{"compound": "Zn4AsPN6", "space_group": "Cm", "system": "-1% biaxial strain in the (010) plane", "method": "PBEsol+D3(BJ)", "mean atomic volume [A^3/atom]": 11}